Q: What does SevenNet-0 (machine-learned potential) give for Sc3PdGa3Ge2 (space group P-62m)?
A: The Voigt–Reuss–Hill shear modulus is 22.83 GPa, the VRH Young's modulus is 63.16 GPa, the C11 is 110.8 GPa, the C12 is 77.32 GPa, the C13 is 74.53 GPa and the C33 is 141.2 GPa.

Q: What does MACE-MPA-0 (machine-learned potential) give for MgAl2Se4 (space group Fd-3m)?
A: The Voigt–Reuss–Hill shear modulus is 24.86 GPa, the VRH Young's modulus is 66.13 GPa, the C11 is 80.12 GPa, the C12 is 57.34 GPa, the C44 is 41.61 GPa and the ν (Hill average) is 0.330.

Task: estimate the PET-OMat-S (machine-learned potential) result for Cu5InSb (space group P4/mmm).
Answer: Voigt–Reuss–Hill shear modulus 16.90 GPa, VRH Young's modulus 47.85 GPa, C11 100.4 GPa, C12 95.09 GPa, C13 86.41 GPa and C33 121.8 GPa

Q: What does PBEsol give for Ra4SO3 (space group C2/m)?
A: The Voigt–Reuss–Hill shear modulus is 17.51 GPa, the VRH Young's modulus is 45.68 GPa, the highest zone-center phonon frequency of the computed cell is 370.7 cm^-1, the E_mix (ref. RaO and RaS, both P63/mmc) is 80.03 meV/atom, the ν (Hill average) is 0.304 and the vL (polycrystal) is 2.838 km s⁻¹.

Q: What does PET-OMAD-S (machine-learned potential) give for Mg3N2 (space group P63/mmc)?
A: The Voigt–Reuss–Hill shear modulus is 73.20 GPa, the VRH Young's modulus is 180.2 GPa, the C11 is 210.5 GPa, the C12 is 92.16 GPa, the C13 is 48.67 GPa and the C33 is 209.0 GPa.

Q: What does PET-OMAD-S (machine-learned potential) give for Ti3ZnB4 (space group Pmmm)?
A: The Voigt–Reuss–Hill shear modulus is 157.9 GPa, the VRH Young's modulus is 369.3 GPa, the ν (Hill average) is 0.169, the vL (polycrystal) is 8.679 km s⁻¹, the S-wave velocity of the polycrystalline material is 5.476 km s⁻¹ and the θD from elastic constants is 834.4 K.

Task: estimate the PET-OMat-S (machine-learned potential) result for BaPtZn2Ga (space group I4mm).
Answer: Voigt–Reuss–Hill shear modulus 13.82 GPa, VRH Young's modulus 38.23 GPa, C11 78.57 GPa, C12 28.39 GPa, C13 53.84 GPa and C33 71.23 GPa

Task: estimate the GFN1-xTB (tight binding) result for SnGe8Si3 (space group Pmm2).
Answer: Voigt–Reuss–Hill shear modulus 32.39 GPa, VRH Young's modulus 84.51 GPa, ν (Hill average) 0.305, Vickers hardness (empirical model) 4.890 GPa, vL (polycrystal) 5.076 km s⁻¹ and S-wave velocity of the polycrystalline material 2.690 km s⁻¹

Task: estimate the MACE-MPA-0 (machine-learned potential) result for TiNb2Al (space group P42/mmc).
Answer: Voigt–Reuss–Hill shear modulus 64.25 GPa, VRH Young's modulus 166.7 GPa, C11 267.5 GPa, C12 76.92 GPa, C13 86.72 GPa and C33 205.0 GPa

Task: estimate the PET-OMat-S (machine-learned potential) result for Sc4CuRuAg4 (space group Cmmm).
Answer: Voigt–Reuss–Hill shear modulus 33.94 GPa, VRH Young's modulus 90.79 GPa, highest zone-center phonon frequency of the computed cell 245.6 cm^-1, ν (Hill average) 0.338, vL (polycrystal) 4.424 km s⁻¹ and S-wave velocity of the polycrystalline material 2.191 km s⁻¹

Q: What does SevenNet-0 (machine-learned potential) give for TaW3 (space group Immm)?
A: The Voigt–Reuss–Hill shear modulus is 58.50 GPa, the VRH Young's modulus is 164.8 GPa, the ν (Hill average) is 0.409, the vL (polycrystal) is 4.558 km s⁻¹, the S-wave velocity of the polycrystalline material is 1.788 km s⁻¹ and the θD from elastic constants is 236.4 K.

Q: What does PET-MAD-S 1.6 (machine-learned potential) give for In5GaAs6 (space group C222)?
A: The Voigt–Reuss–Hill shear modulus is 27.07 GPa, the VRH Young's modulus is 70.00 GPa, the ν (Hill average) is 0.293, the Vickers hardness (empirical model) is 4.088 GPa, the vL (polycrystal) is 4.093 km s⁻¹ and the S-wave velocity of the polycrystalline material is 2.215 km s⁻¹.

Q: What does MACE-MPA-0 (machine-learned potential) give for Y4AgGa (space group P4/mmm)?
A: The Voigt–Reuss–Hill shear modulus is 23.72 GPa, the VRH Young's modulus is 61.41 GPa, the C11 is 78.37 GPa, the C12 is 26.24 GPa, the C13 is 41.91 GPa and the C33 is 72.13 GPa.

Q: What does MACE-MPA-0 (machine-learned potential) give for Ti7VC4 (space group R3m)?
A: The Voigt–Reuss–Hill shear modulus is 60.92 GPa, the VRH Young's modulus is 158.9 GPa, the C11 is 253.3 GPa, the C12 is 92.16 GPa, the C13 is 70.36 GPa and the C33 is 246.8 GPa.

Q: What does PET-MAD-S 1.6 (machine-learned potential) give for SrCu2SiS3Se (space group P1)?
A: The Voigt–Reuss–Hill shear modulus is 19.16 GPa, the VRH Young's modulus is 49.94 GPa, the ν (Hill average) is 0.303, the vL (polycrystal) is 4.080 km s⁻¹, the S-wave velocity of the polycrystalline material is 2.168 km s⁻¹ and the θD from elastic constants is 260.3 K.

Task: estimate the PET-OMat-S+D3(BJ) (machine-learned potential) result for Na2CaO2 (space group P-3m1).
Answer: Voigt–Reuss–Hill shear modulus 45.48 GPa, VRH Young's modulus 112.0 GPa, C11 141.2 GPa, C12 50.89 GPa, C13 39.30 GPa and C33 96.57 GPa